Simulation summary

Within DFT (PBEsol), tetragonal strontium metatantalate [P4/mmm, No. 123] (-1% (001) biaxial strain) is found to have an optical absorption threshold at 10 per micron of 3.442 eV, a reflectance (589 nm) of 17.55 %, a real part of the complex refractive index at 589 nm of 2.442, an extinction coefficient k at 589 nm of 0.000, a real part of the complex refractive index at 193 nm of 1.439 and an extinction coefficient k at 193 nm of 1.698.

Within r2SCAN+D3(BJ), monoclinic sulfuric anhydride [P21/c, No. 14] (+3% (001) biaxial strain) is found to have an optical absorption threshold at 10 per micron of 6.984 eV, a reflectance (589 nm) of 6.394 %, a real part of the complex refractive index at 589 nm of 1.677, an extinction coefficient k at 589 nm of 0.000, a real part of the complex refractive index at 193 nm of 2.017 and an extinction coefficient k at 193 nm of 0.004.

cubic CaGeTe2 [Fd-3m, No. 227] was studied in DFT (PBEsol), where its optical absorption threshold at 10 per micron equals 1.865 eV, its reflectance (589 nm) equals 49.69 %, its real part of the complex refractive index at 589 nm equals 5.525, its extinction coefficient k at 589 nm equals 1.165, its real part of the complex refractive index at 193 nm equals 0.576 and its extinction coefficient k at 193 nm equals 1.663.

rhombohedral CdSc2SnO6 [R3, No. 146] was studied in hybrid DFT (HSE06), where its optical absorption threshold at 10 per micron equals 5.292 eV, its reflectance (589 nm) equals 11.22 %, its real part of the complex refractive index at 589 nm equals 2.007, its extinction coefficient k at 589 nm equals 0.000, its real part of the complex refractive index at 193 nm equals 2.615 and its extinction coefficient k at 193 nm equals 0.518.

Within r2SCAN+D3(BJ), rhombohedral lutetium sesquiselenide [R-3m, No. 166] is found to have an optical absorption threshold at 10 per micron of 2.947 eV, a reflectance (589 nm) of 22.86 %, a real part of the complex refractive index at 589 nm of 2.832, an extinction coefficient k at 589 nm of 0.000, a real part of the complex refractive index at 193 nm of 2.086 and an extinction coefficient k at 193 nm of 1.747.

LuAlO3 [R3m] (on the lattice of BiAlO3) was studied in DFT (r2SCAN), where its optical absorption threshold at 10 per micron equals 5.651 eV, its reflectance (589 nm) equals 11.58 %, its real part of the complex refractive index at 589 nm equals 2.032, its extinction coefficient k at 589 nm equals 0.000, its real part of the complex refractive index at 193 nm equals 2.773 and its extinction coefficient k at 193 nm equals 0.785. As measured, unstrained LuAlO3 (Pnma) has a refractive index of 1.94 (single crystal, at 365 nm, Ce-activated).

monoclinic Ca2GeS3 [C2/c, No. 15] was studied in SOGGA, where its optical absorption threshold at 10 per micron equals 2.363 eV, its reflectance (589 nm) equals 30.22 %, its real part of the complex refractive index at 589 nm equals 3.442, its extinction coefficient k at 589 nm equals 0.012, its real part of the complex refractive index at 193 nm equals 1.525 and its extinction coefficient k at 193 nm equals 1.748.

trigonal CsKTeF6 [P312, No. 149] (+2.4% [0001]/[11-20] shear strain) was studied in hybrid DFT (HSE06), where its optical absorption threshold at 10 per micron equals 5.546 eV, its reflectance (589 nm) equals 3.569 %, its real part of the complex refractive index at 589 nm equals 1.466, its extinction coefficient k at 589 nm equals 0.000, its real part of the complex refractive index at 193 nm equals 1.015 and its extinction coefficient k at 193 nm equals 1.247.

Within DFT (PBEsol), orthorhombic Nb2S5 [Pnma, No. 62] is found to have an optical absorption threshold at 10 per micron of 1.439 eV, a reflectance (589 nm) of 43.11 %, a real part of the complex refractive index at 589 nm of 3.526, an extinction coefficient k at 589 nm of 2.075, a real part of the complex refractive index at 193 nm of 1.377 and an extinction coefficient k at 193 nm of 1.689.

Within hybrid DFT (HSE06), monoclinic Hf4ZrTiN4O6 [Cm, No. 8] (pressurized to 2 GPa) is found to have an optical absorption threshold at 10 per micron of 3.823 eV, a reflectance (589 nm) of 16.04 %, a real part of the complex refractive index at 589 nm of 2.336, an extinction coefficient k at 589 nm of 0.000, a real part of the complex refractive index at 193 nm of 2.560 and an extinction coefficient k at 193 nm of 1.071.

Within hybrid DFT (HSE06), orthorhombic ytterbium diiodide [Pnnm, No. 58] (+3.6% [001]/[100] shear strain) is found to have an optical absorption threshold at 10 per micron of 5.539 eV, a reflectance (589 nm) of 10.41 %, a real part of the complex refractive index at 589 nm of 1.953, an extinction coefficient k at 589 nm of 0.000, a real part of the complex refractive index at 193 nm of 2.709 and an extinction coefficient k at 193 nm of 1.064.

Within GW (G₀W₀@r2SCAN), CaGe3Te4 [Pm] is found to have an optical absorption threshold at 10 per micron of 1.179 eV, a reflectance (589 nm) of 52.05 %, a real part of the complex refractive index at 589 nm of 4.309, an extinction coefficient k at 589 nm of 2.786, a real part of the complex refractive index at 193 nm of 1.099 and an extinction coefficient k at 193 nm of 2.031.

monoclinic AuNCO [Pm, No. 6] was studied in MGGAC, where its optical absorption threshold at 10 per micron equals 2.284 eV, its reflectance (589 nm) equals 22.87 %, its real part of the complex refractive index at 589 nm equals 2.782, its extinction coefficient k at 589 nm equals 0.354, its real part of the complex refractive index at 193 nm equals 1.784 and its extinction coefficient k at 193 nm equals 1.629.

rhombohedral ordered PbS0.2Te0.8 [R-3m, No. 166] was studied in hybrid DFT (HSE06), where its optical absorption threshold at 10 per micron equals 1.723 eV, its reflectance (589 nm) equals 60.11 %, its real part of the complex refractive index at 589 nm equals 6.870, its extinction coefficient k at 589 nm equals 2.638, its real part of the complex refractive index at 193 nm equals 1.185 and its extinction coefficient k at 193 nm equals 1.256.

Within M11, PbSnMgTe3 [C2] is found to have an optical absorption threshold at 10 per micron of 5.452 eV, a reflectance (589 nm) of 24.39 %, a real part of the complex refractive index at 589 nm of 2.951, an extinction coefficient k at 589 nm of 0.000, a real part of the complex refractive index at 193 nm of 5.445 and an extinction coefficient k at 193 nm of 2.624.

tetragonal Mg7MnO8 [P4/mmm, No. 123] was studied in mBJ, where its optical absorption threshold at 10 per micron equals 6.780 eV, its reflectance (589 nm) equals 5.908 %, its real part of the complex refractive index at 589 nm equals 1.642, its extinction coefficient k at 589 nm equals 0.000, its real part of the complex refractive index at 193 nm equals 1.892 and its extinction coefficient k at 193 nm equals 0.042.